DFT results

PaNpO4 (R-3m) by r2SCAN shifted to the HSE06 gap -> RI (long-wavelength limit) 2.68, high-frequency dielectric constant 7.23, real part of the complex refractive index at 589 nm 2.79, long-wavelength birefringence 0.408, optical birefringence at 589 nm 1.230, lowest photon energy with direct absorption coefficient α_dir ≥ 1 μm⁻¹ 1.46 eV
SrCaCuO3 (C2/m) by r2SCAN shifted to the HSE06 gap -> Abbe no. 11
BiOBr on Bi2Se3 by r2SCAN+rVV10 with HSE06 band edges -> conduction band offset of the top layer with respect to the bottom layer 0.575 eV
a-Sb-Se-Te-Ge (20 at.% Se, 17 at.% Te and 14 at.% Ge, balance Sb) by r2SCAN with HSE06's shift (remark: a learned potential made the glass; this method failed a lab check: Tauc gap, between like materials) -> calculated optical band gap Eg from the Tauc plot 0.355 eV
Mg2Au (Pnma) by r2SCAN -> electric field gradient Vzz at Au 10.7 ×10²¹ V/m², (Vxx − Vyy)/Vzz at the Au site 0.35, magnitude of the Au quadrupole coupling constant 141 MHz, highest ν_NQR(Au) 71.9 MHz
YAgAu (Cmcm), 197Au Mössbauer spectrum by r2SCAN -> quadrupolar splitting for Au -1.50 mm/s, electric field gradient Vzz at Au -13.7 ×10²¹ V/m², (Vxx − Vyy)/Vzz at the Au site 0.43
CuIn2AsS2 (I-4m2) by HSE06 + SOC -> intrinsic thermopower at 600 K with a scattering rate proportional to the density of states -493 uV/K, intrinsic thermopower at 900 K with a scattering rate proportional to the density of states -309 uV/K
Ti2O2F3 (Cc) by r2SCAN+U -> calculated minimum direct energy gap 0.76 eV